First-principles data

## amorphous In-Ga-Zn-O (In:Ga:Zn = 3:2:1), O atom (bonded to 3 In and 1 Ga; 2.83 Å from the defect) at an O vacancy holding one H (charge +1; as H on metal; the missing O was bonded to 2 In and 1 Ga; nearest metals Ga at 1.8 Å, In at 2.2 Å, In at 2.3 Å, In at 3.6 Å and Ga at 3.7 Å)
HSE06 on r²SCAN geometries results
remark: such values missed their lab check; a learned potential made the glass
oxygen-17 quadrupolar coupling C_Q: -2.48 MHz

## isolated Ag adatom at the A-type step (square microfacet) of Zr(0001)
transition-state theory on PBEsol results
remark: the same calculation in r2SCAN+rVV10 missed its lab check on barriers
hop-over (roll-over) step-descent rate per path at 25 °C: 520 s⁻¹
hop-over (roll-over) step-descent rate per path at 100 °C: 41000 s⁻¹
hop-over (roll-over) step-descent rate per path at 250 °C: 5.9e+06 s⁻¹
hop-over (roll-over) step-descent rate per path at 400 °C: 9.3e+07 s⁻¹

## MgZn7Se8 (F-43m), Cr on Zn's site, an ordered alloy, on the 4b site with 4 Se neighbours at a mean 2.47 Å
DD-RSH-CAM results
remark: this method missed its lab check on levels
ZPL energy for electron capture by the +1 charge state: 2.82 eV
relaxation energy for electron capture in charge state +1: 0.45 eV
avg. phonon energy (e⁻ capture at q = +1): 25 meV
lower-bound Huang-Rhys factor for capture of an electron by the defect with charge +1: 17.7
classical barrier for electron capture by multiphonon emission at a center of charge +1: 3.17 eV
vertical emission energy for radiative electron capture by the +1 state: 2.38 eV

## ZrHfO4 (Pc), F-Ti pair (F_O–Ti_Hf), polar orthorhombic phase, Hf and Zr in alternate (001) planes, charge +2, spin 1/2, on the O site with 1 Hf and 2 Zr at a mean 2.11 Å, about C1 symmetry, nucleus: Ti with 6 O at 1.88 to 2.11 Å and 1 F at 2.44 Å, part of the defect, 2.1 Å from the atom with the most spin
PBEsol on HSE06 geometries results
local spin population from Voronoi analysis: -0.025 electrons

## β-Si3N4(0001) with 6.0 NH2/nm² and 6.0 NH/nm², band of the wag of CH2 bonded to C and Ru (the lower in wavenumber of 2 such; one mode per cell) at the reacting site after the step Ru(dmbd)(CO)3 → Ru(dmbd)(CO)2* + CO (dmbd = 2,3-dimethylbutadiene), 1.5 nm² surface cell
GGA-PBEsol results
remark: such values missed their lab check in r2SCAN+rVV10; the product may have lower forms
harmonic wavenumber: 870 cm^-1

## clean α-Al2O3(0001) slab, F atom (bonded to Ta; one of 2 alike) of intact adsorbed TaF5, areal coverage of 0.73 per square nanometer
PBEsol ΔSCF on r²SCAN+rVV10 geometries results
remark: its lab check passed, but had no case like this
binding energy Eb of the fluorine 1s level with respect to the vacuum level of the surface without adsorbates (calibrated to one measured line): 689.88 eV

## saddle-point configuration for an inward F hop at the Si-terminated ZrSi2(021) surface, axes c < a < b, the most weakly bound atom of an adsorbed layer of 4.9 F atoms/nm² (3 per cell), with the others left on the surface, between its most stable site up to 2.58 Å deep and that 2.58 to 5.16 Å deep
rev-vdW-DF2 results
remark: the saddle leads to a state with another adatom moved
maximal host-lattice displacement u_max produced jointly by all F atoms in the cell: 0.69 Å
F-induced host strain energy (supercell total for all F atoms): 1.89 eV

## amorphous In-Ga-O with In:Ga = 3:1, H atom (of a hydroxyl; nearest O at 0.991 and 1.74 Å; its O has In at 2.14 Å (which has 6 O), In at 2.16 Å (5 O)) at interstitial H (charge -1; as a hydroxyl; nearest metals Ga at 2.4 Å, In at 2.4 Å, In at 2.5 Å, In at 2.7 Å and In at 3.5 Å)
LAK on r²SCAN geometries results
remark: such values missed their lab check, which had only other elements; a learned potential made the glass; metals trap two of the electrons, and in HSE06 such forms are almost never as stable as charge +1; includes a lasting rearrangement of the glass
²H quadrupole coupling constant C_Q: 0.212 MHz
quadrupolar asymmetry parameter ηQ: 0.09

## OH⁻-induced rupture of the Ge–Ge bond in the model germanium cluster GeH(GeH3)2-GeH3 in water with N(CH3)4⁺ present, extra explicit H2O: 3, etchant: 1 mol/L, preassociated, pathway: direct, no adduct
ωB97M-V/SMD//B3LYP-D4 results
remark: this method missed its lab check; ωB97M-V's barriers for Ge and SiGe are far above those from measured etch rates
ΔG‡(25 °C, largest rise from reactants or any earlier minimum): 103.8 kJ mol⁻¹
per-bond log10 TST rate (rate in s⁻¹) for 1 M preassociated etchant at T = 25 °C: -5.4

## 4H-SiC (P63mc), Be on Si's site next to Sc on Si's site, 4H polytype, charge 0, spin 1/2, on the quasi-cubic site of Si and the quasi-cubic site of Si, about C1 symmetry, nucleus: Sc with 5 C at 2.12 to 2.91 Å, part of the defect, 3.79 Å from the atom with the most spin
PBEsol on HSE06 geometries results
remark: transition-metal guests' couplings missed their lab check
⁴⁵Sc isotropic hfc constant: 11.1 MHz
⁴⁵Sc dipolar hyperfine coupling constant T (A∥ = a_iso + 2T): 11.5 MHz

## defect complex of an oxygen vacancy and an added sulfur atom near the a-Al2O3/a-InGa3Zn2O8 heterointerface, 0.7 angstroms inside the Al2O3 (amorphous) from interface 1
HSE results
remark: one site in one model; the passivant doesn't stay bonded at the defect; its depth differs with its charge; this method missed its lab check
Fermi-contact term A_iso for S-33, atom of highest spin density, q = +5: 26.0 MHz

## wurtzite GaN, Fe-N pair (Fe_Ga–N_i), total magnetic moment 4 μB for q = 0 and 3 μB for q = -1
HSE results
remark: such values missed their lab check
spectral width of the emission at T = 0 K (h⁺ capture, initial q = -1): 0.35 eV

## aniline adsorbed on α-quartz SiO2(0001) with 9.7 F per nm², 0.70 intact molecules per nm²
r²SCAN+rVV10 results
adsorbate net charge from Bader analysis: 0.09 e
vacuum level shift ΔE_vac due to adsorption: -0.88 eV

## W on Hf's site near the interface of amorphous HfO2 on monolayer WSe2, 1.8 Å into the amorphous HfO2 from interface 1, at a site bonded to 5 O
r²SCAN+rVV10 results
remark: one site in one model; one charge is only metastable; includes a wider rearrangement of the stack; not converged with the cell's size; the same calculation in HSE06 missed its lab check
(0/-2) charge transition level above the VBM of monolayer WSe2: 1.42 eV
(-1/-2) charge transition level above the VBM of monolayer WSe2: 1.52 eV

## protonolysis reaction PtF6(g) + CH3OH(g) → Pt(CH3O)F5(g) + HF(g)
PW6B95-D3(BJ)//ωB97X-D3(BJ) results
remark: the same calculation in ωB97M-V missed its lab check on transition metals' reaction enthalpies; a species has a lower, rearranged form; strong spin-orbit coupling is left out
ΔrH(298 K): -152.0 kJ mol⁻¹

## amorphous In-Ga-Zn-O (In:Ga:Zn = 5:1:3), In atom (neighbours O at 2.07, 2.10, 2.12, 2.15 and 2.29 Å; nearest metal In at 3.21 Å; 3.31 Å from the defect) at an O vacancy with one H 2.4 Å away (charge 0; as H on metal; the missing O was bonded to 2 In, 1 Ga and 1 Zn; the metals nearest to the vacant site are In at 2.0 Å, In at 2.0 Å, In at 2.6 Å, In at 3.3 Å and Ga at 3.5 Å)
HSE06 on r²SCAN geometries results
remark: a learned potential made the glass; the structure isn't a minimum in HSE06; it may ionize in a larger cell; this form is never the stable one in HSE06
Ns↑ − Ns↓ in the atom's PAW sphere: 0.006 electrons
atomic p spin population (PAW sphere): 0.001 electrons
atomic d spin population ρd within the PAW radius: 0.000 electrons

## reaction Rh(EtCp)(chd)* → Rh(cyclo[CH2CHCHCHCHCH])(EtCp)* + H* on Rh(211) precovered with 11.2 H per nm², 1.78 nm² cell, chd: 1,3-cyclohexadiene
rev-vdW-DF2 results
remark: this method missed its lab check on clean surfaces' barriers; the barrier may be far too high, as the path may not begin at the reactant's lowest pose; only an estimate, as no saddle converged; further bonds break past the saddle
activation energy from the adsorbed reactant: 0.96 eV
ETS − E(gas-phase reactant): -1.90 eV

## the reaction HfH(cyclo[CCHCHCHCH])(NH)Cl* → Hf(cyclo[CCHCHCHCH])(NH)Cl* + H* on Hf/N-terminated HfN(100)
harmonic transition-state theory on RPBE//rev-vdW-DF2 results
log10(kf/s⁻¹) at 200 °C: 8.3
log10(kf/s⁻¹) at 300 °C: 9.0
log10(kf/s⁻¹) at 400 °C: 9.6
300 °C reverse rate constant per site at unit coverages, log10(k/s⁻¹): 9.1

## gaseous BMe2Ph, name: dimethyl(phenyl)borane
CCSD(T)//ωB97X-D3(BJ) results
remark: not checked against measurements; more diffuse functions might bind the anion more
EA (adiabatic): 0.07 eV
E(neutral) − E(anion) at the anion's equilibrium geometry: 0.17 eV

## cubic Ta (Im-3m), substitutional Sc dopant (Sc_Ta)
PBEsol on r²SCAN geometries results
remark: not checked against measurements
solution energy of Sc relative to bulk Sc: 0.88 eV

## WCl6 adsorbate on a bare m-HfO2(-111) slab, coverage 0.76 per nm², reacted: split into WCl5 (on Hf and O) and Cl (on Hf), 1 W-Cl bond opened
RPBE-D3//r²SCAN+rVV10 results
remark: not checked against measurements; other products may be lower
adsorption energy of the reacted state relative to the gas-phase molecule (negative if exothermic): -2.88 eV

## a single Ru adatom on two layers of pseudomorphic Mo on Ru(0001)
transition-state theory on RPBE results
remark: not checked against measurements; the search for paths was incomplete; a lower route may have been missed; the adatom is partly embedded, or the surface buckles under it; the added element's arrangement is assumed; the prefactor is assumed, and may be tenfold off
per-path rate constant for hopping in the lowest-barrier direction at 25 °C: 1.7e+06 s⁻¹
per-path rate constant for hopping in the lowest-barrier direction at 100 °C: 4.5e+07 s⁻¹
per-path rate constant for hopping in the lowest-barrier direction at 250 °C: 2e+09 s⁻¹
per-path rate constant for hopping in the lowest-barrier direction at 400 °C: 1.7e+10 s⁻¹

## short-circuited W(110)/Hf0.5Zr0.5O2(001)/W(110) capacitor with a polar Pca2_1 film, 8 cation planes thick, ordered alloy, bcc W strained to fit the film, abrupt single-domain model, polarization counted from cubic fluorite, polarized from bottom to top, with one added O atom in the top electrode, one per 79 Å², neutral cell
PBEsol on r²SCAN+rVV10 geometries results
remark: not checked against measurements
energy to add one O relative to O2 at 0 K, uncorrected: -1.44 eV

## monoclinic ZnGaInO4 (P2/m), Hf-vacancy pair (Hf_In–Vac_Ga), cation-ordered structure, In site coordinated by 6 O, average distance 2.19 Å, total magnetic moment 1 μB for q = -1 and 0 μB for q = -2
HISS + one-dimensional multiphonon theory with HSE06 coupling results
remark: depends on where the coupling is taken; such values missed their lab check badly, and real capture can be far faster
direct nonradiative multiphonon electron capture cross section at T = 300 K, initial charge state -1: 9e-18 cm²

## Co diffusion along the coincidence interface of Cu(111) with two sheets of 2H-MoS2, matched at 19:12 surface cells, rotated by 6.6°, MoS2 strained by -0.2% and -0.2%
RPBE+D4 results
remark: the same calculation in r2SCAN missed its lab check; an idealized interface
Co_Cu–V_Cu pair migration barrier along [-101]: 1.30 eV
Co_Cu–V_Cu pair migration barrier along [1-21]: 1.30 eV
Em^[-101] (Co interstitial/interstitialcy): 1.49 eV
Em^[1-21] (Co interstitial/interstitialcy): 1.49 eV

## Ti(0001) at a terrace loading of 0.8 I/nm², etch step *Ti + *I → TiI(g) (the Ti is an adatom, and takes I from the terrace), 1.19 nm² supercell
RPBE//r²SCAN+rVV10 results
remark: not checked against measurements; its electronic state is in doubt; r2SCAN+rVV10's magnetism here may be an artefact
barrier height: 0.06 eV
reverse reaction barrier with the products still adsorbed: 0.15 eV

## oxidation reaction between H2O2(aq) and the germanium-silicon bond of Ge(OSiH3)2(SiH3)-SiH3 (cluster representation of SiGe with its native oxide on top), 3 extra explicit H2O, [etchant] = 1 M, multistep oxidation pathway
B3LYP-D4/C-PCM results
remark: this method missed its lab check; ωB97M-V's barriers for Ge and SiGe are far above those from measured etch rates
increase in Gibbs energy at 25 °C across the pair of points setting the barrier in ωB97M-V: 79.1 kJ mol⁻¹

## zinc-blende GaAs (F-43m), N on As's site next to a vacancy of As, net spin 0 μB at charge +1 and 1 μB at charge 0
HISS results
remark: one charge is never the lowest (negative U)
configuration coordinate displacement ΔQ for the +1/0 transition: 4.56 amu^½ Å
largest shift in atomic position between the relaxed +1 and 0 charge states: 0.50 Å

## the aqueous oxidation of the Ge-Ge bond of GeH-Ge at a corner of a ten-atom cage cut from germanium and capped with H, as on a (111) face (a cluster model of germanium) by H2O2, 3 further explicit waters, etchant at 1 mol/L, one-step oxidation
LC-ωPBE-D3(BJ)/SMD//B3LYP-D4 results
remark: this method missed its lab check
free energy of the pre-reaction complex with respect to the isolated reactants at 25 °C: 22.6 kJ mol⁻¹
activation Gibbs energy ΔG‡ with respect to separated reactants, 2 Ge–O bonds forming as Ge–Ge and O–O bonds break, with 4 H transfers, 25 °C: 207.0 kJ mol⁻¹
Gibbs energy ΔG of the post-reactive complex relative to the reactants at infinite separation (25 °C): -312.5 kJ mol⁻¹

## formation of [SeH]⁻ together with rearranged [NiPr2]⁺ by electron impact on SeH(NiPr2)(g)
CCSD(T)//ωB97X-D3(BJ) results
remark: not checked against measurements
minimum energy thermochemically required for the reaction at 0 K: 4.50 eV

## NiAl (Pm-3m), randomly placed W atoms on Al sites, 2.8 per 100 lattice sites, or 6% of the Al sites, atoms at rest, averaged over directions
PBEsol + Kubo-Greenwood results
residual (zero-temperature) resistivity: 47.8 μΩ-cm
specific residual resistivity of the defects ρ0/c: 17 μΩ cm per % of sites

## the reaction Si2H6* → SiH3SiH2* + H* on Si-terminated MnP-type RhSi(011) (axes b < a < c) precovered with 4.4 PF3 per nm², 1.58 nm² cell
RPBE//rev-vdW-DF2 results
remark: not checked against measurements; an adsorbed state may be short-lived
ΔE_rxn (species adsorbed separately): 0.51 eV